Calculated properties

Cd1 O1 (Fm-3m, cubic), -1.6% isotropic strain within the (001) plane by HSE06 → calculated minimum vertical band gap 2.297 eV, strain energy E_s 4.570 meV atom⁻¹, direction-averaged in-plane stress σ_ip (positive for tension) -3.653 GPa [experiment: unstrained Cd1 O1 (rocksalt, Fm-3m): smallest direct gap = 2.35 eV (direct optical gap)]
F3 Li2 Rb1 (Immm, orthorhombic), fixed KLi2F3 cell by DD-RSH-CAM → calculated minimum vertical band gap 13.90 eV